reduced-density amorphous InGaZnO4 (ρ = 5.24 g cm⁻³), In atom (neighbours O at 2.05, 2.07, 2.08, 2.10 and 2.30 Å; nearest metal In at 3.39 Å; 5.14 Å from the defect) at an O vacancy (charge +1; the missing O was bonded to 2 In and 1 Ga; nearest metals In at 1.9 Å, In at 2.0 Å, Ga at 2.1 Å, Ga at 2.9 Å and In at 3.5 Å)
functional: HSE06 on r²SCAN geometries
remark: a learned potential made the glass; this form is never the stable one in HSE06
Ns↑ − Ns↓ in the atom's PAW sphere: 0.003 electrons
p-orbital spin population in the atom's PAW sphere: 0.003 electrons
nd↑ − nd↓ in the atom's PAW sphere: 0.001 electrons